{"compound": "R-3m NaYS2(10-14) on Fm-3m LiBr(100)", "method": "r2SCAN+rVV10", "work of separation W_sep [J/m^2]": 0.74, "shortest nearest-neighbor distance across the interface [angstrom]": 2.51, "interface dipole barrier [eV]": -0.55}
{"compound": "WSSe on TeO2", "method": "r2SCAN+rVV10 with HSE06 band edges", "remark": "this method failed a lab check: barrier for holes", "barrier height for holes going from TeO2 to WSSe [eV]": -1.412}
{"compound": "R-3m Sb(0001) on R3m InGaZnO4(11-20)", "method": "r2SCAN+rVV10", "remark": "this method failed a lab check: work of separation", "work of separation W_sep [J/m^2]": 0.53}
{"compound": "a-Ta0.9Al0.1O2.06N0.23 in contact with 4H-SiC", "method": "r2SCAN with hybrid band edges", "remark": "a learned potential made the glass", "valence band offset (hole barrier) [eV]": 1.77}
{"compound": "LaSn3(111) on top of Te(10-10)", "method": "r2SCAN+rVV10", "shortest nearest-neighbor distance across the interface [angstrom]": 2.90, "interface dipole barrier [eV]": -0.83}
{"compound": "Pnma Sr2Ge(100) on Pnma YFeO3(110)", "method": "r2SCAN+rVV10", "work of separation W_sep [J/m^2]": 1.88, "shortest nearest-neighbor distance across the interface [angstrom]": 2.32, "interface dipole barrier [eV]": -0.84}
{"compound": "Fm-3m LaSb(100) on Pbcn BiVO4(010)", "method": "r2SCAN+rVV10", "remark": "this method failed a lab check: work of separation", "work of separation W_sep [J/m^2]": 0.77}
{"compound": "Pnma GaO2H(100) on Immm CsO(010)", "method": "r2SCAN+rVV10 with HSE06 band edges", "barrier height for holes going from GaO2H to CsO [eV]": -4.33, "barrier height for electrons going from CsO to GaO2H [eV]": -2.04}
{"compound": "W(110)/SiO2(0001) (quartz structure) stack", "method": "r2SCAN+rVV10", "remark": "this method failed a lab check: a work of adhesion's change between two substrates", "work of separation W_sep [J/m^2]": 0.32, "effective work of adhesion min(W_sep, 2γ_metal) [J/m^2]": 0.32, "Young's contact angle [degrees]": 157}
{"compound": "crystalline W3TaC4 electrode on a-ZrO2, with 2 interfacial O atoms per nm²", "method": "r²SCAN", "remark": "a learned potential made the glass", "Φ_m,vac (separated metal slab) [eV]": 5.593, "unrelaxed work of adhesion [J/m^2]": 3.655}
{"compound": "Hg0.1875Zn0.8125S0.8125Te0.1875/Ge interface on a (110) Ge substrate", "method": "HSE06+SOC", "barrier height for holes going from Hg0.1875Zn0.8125S0.8125Te0.1875 to Ge [eV]": -1.318, "theoretical E_g(Hg0.1875Zn0.8125S0.8125Te0.1875) [eV]": 1.873, "theoretical E_g(Ge) [eV]": 0.716}
{"compound": "WS2(0001)/BiTaO4(010)", "method": "r2SCAN+rVV10 with HSE06 band edges", "barrier height for holes going from WS2 to BiTaO4 [eV]": 0.40, "barrier height for electrons going from BiTaO4 to WS2 [eV]": -2.31}
{"compound": "HfN(100) on top of TaB2(10-12)", "method": "r2SCAN+rVV10", "work of separation W_sep [J/m^2]": 4.18, "shortest nearest-neighbor distance across the interface [angstrom]": 2.23, "contact potential [eV]": -1.89}
{"compound": "Mg2Er/β-Ga2O3(100) metal-semiconductor junction", "method": "r2SCAN with HSE06 band edges", "remark": "this method failed its lab check; 4f levels left out", "Schottky barrier height for electrons [eV]": 0.07, "Schottky barrier height for holes [eV]": 4.12}
{"compound": "Te substituting for Ge at the interface between GaAs and the Ge(110) substrate", "system": "sheet concentration of 1.46×10¹⁴ atoms/cm²", "method": "r²SCAN", "E(Ge site, interior of Ge) − E(main interface site) [eV]": 0.22, "energy on the substitutional site in the fourth atomic layer of Ge relative to the main interface site [eV]": 0.21, "solute energy relative to the main interface site (Ge site, second atomic layer on the Ge side) [eV]": 0.20, "substitutional impurity energy in the first atomic plane of germanium, referenced to the principal interfacial site [eV]": 0.00}
{"compound": "a-Y0.7Si0.3O1.41N0.16 in contact with GaN", "method": "dielectric-dependent PBE0", "remark": "a learned potential made the glass", "theoretical E_g,ins [eV]": 5.707}